Q: What does r2SCAN meta-GGA give for H at the Σ5 (310)[001] symmetric tilt grain boundary in fcc Cu (1.24 solute atoms per nm²) (remark: this method missed its lab check)?
A: The segregation energy from its most stable site in bulk Cu (negative if bound) (most stable site) is -0.23 eV.